Calculated properties

Q: What does PBEsol give for Ni3SnIn2 (No. 187)?
A: The B0 is 124 GPa.